First-principles data

## BaCu2O2(112) with an IrSi(101) overlayer
r2SCAN+rVV10 results
remark: this method failed a lab check: work of separation
ideal work of separation: 2.38 J/m^2

## CsLaCdSe3 (Cmcm)
r2SCAN+rVV10 results
heat of formation: -1.65 eV/atom

## MoSeTe/ZrS2 vdW heterojunction
HSE06 with r2SCAN's spin-orbit shift results
remark: unreliable, as it has next to no gap
theoretical band gap E_g of ZrS2: 1.98 eV
theoretical band gap E_g of MoSeTe: 1.59 eV

## BaO(100) with a CaF2(111) overlayer
r2SCAN+rVV10 results
ideal work of separation: 0.302 J/m^2
shortest distance across the interface: 2.89 Å
interface dipole (ID): 0.115 eV